compound & space group & system & method & remark & result \\
\hline
tetragonal Pd$_{12}$CuSb$_3$ & #123 & neutral Pd vacancy defect (Vac$_\text{Pd}$) (site 5 of 5), 32-atom cell, from the pure elements & PET-OMAD-S (machine-learned potential) & - & formation energy E$_f$ 0.9 eV \\
rhombohedral ScPt$_2$Zn$_2$Ga$_2$(0001) & #166 & 20.7 Å film & PBEsol & - & work function 4.0 eV \\
Fe2AgS3 & Cmce & Cd substituting for Ag, 1 in 4 & r2SCAN & - & cell parameter a 10.69 Å; cell parameter along the b axis 6.340 Å; c 12.90 Å; avg. dopant–NN distance (4 neighbors) 2.568 Å; relative change in volume per atom 1.127 % \\
tetragonal Hf$_4$CN(110) & #109 & 10.7 Å film & PET-MAD-S 1.6 (machine-learned potential) & - & surface energy γ 2.7 J/m2 \\
monoclinic BaTeI & #12 & Br replacing I (Br$_\text{I}$), 1 in 10 & PBEsol & - & calculated max. energy gap near E$_F$ 0.660 eV; calculated energy gap between occupied and unoccupied states 0.660 eV \\
monoclinic Mg$_3$CoF$_8$ & #12 & - & PBEsol & - & net spin moment 0.2 Bohr magnetons per atom \\
cubic ordered Mn$_3$Ge$_{0.5}$Si$_{0.5}$ & #200 & - & r2SCAN & doubtful: the run may have ended in a false, metastable or unconverged electronic or spin state & net spin moment 1.3 Bohr magnetons per atom \\
trigonal Co$_4$Ni$_2$Cu & #156 & Ag replacing Ni (Ag$_\text{Ni}$) (site 3 of 4), 8.33% Ag & PBEsol & - & cell parameter a 2.472 Å; c 28.23 Å; avg. dopant–NN distance (12 neighbors) 2.520 Å; relative change in volume per atom 1.550 % \\
YPdAs & - & (100) surface slab, about 14 Å thick (on the ordered crystal's own axes), with Lu for the outermost Y & r2SCAN & - & work function 2.7 eV \\
Ru2Co5 & - & (0001) film, about 14 Å thick ({111} on the underlying cubic axes), with Ir for the outermost Ru & LDA & - & DOS near E$_F$ (about ±0.2 eV) 1.397 states/eV per atom; spin polarisation near the Fermi level -33.79 %; maximum spin magnetic moment on a single atom 1.686 Bohr magnetons \\
Zn5Hg3Se4Te4 & Cm & - & B1WC & doubtful: it includes the strain energy of another functional's geometry & ΔH$_{mix}$ relative to Zn$_2$SeTe (P3m1) and Hg$_2$SeTe (P3m1) 16.95 meV/atom \\
rhombohedral Sr$_3$ScRhO$_6$ & #167 & La replacing Sr (La$_\text{Sr}$), 1 in 12 & PBEsol & - & total spin magnetic moment of the cell 1 Bohr magnetons; maximum spin magnetic moment on a single atom 0.299 Bohr magnetons \\
monoclinic Sn$_8$Bi$_2$AsP$_3$ & #6 & - & MACE-MPA-0 (machine-learned potential) & doubtful: it relaxed to a cell whose proportions differ from the given one's by over 8% & bulk elastic modulus 43 GPa \\
tetragonal TaNbSi$_2$P$_2$ & #99 & - & rVV10 & - & DOS near E$_F$ (about ±0.4 eV) 0.233 states/eV per atom \\
orthorhombic Ag$_{12}$Sn$_3$Sb & #42 & - & PET-OMat-S (machine-learned potential) & - & Voigt–Reuss–Hill shear modulus 17.37 GPa; VRH-averaged elastic modulus E 48.32 GPa; largest normal-mode wavenumber at the simulation cell's Brillouin-zone center 136.6 cm⁻¹; ΔH$_{mix}$ relative to Ag$_3$Sn (Pmmn) and Ag$_3$Sb (Pmmn) -2.173 meV/atom; polycrystalline Poisson's ratio ν (Hill average) 0.391; v$_L$ (polycrystal) 3.208 km/s \\
monoclinic La$_2$PtSn$_2$ & #12 & - & PET-OMAD-S (machine-learned potential) & - & average volume per atom 26 A^3/atom \\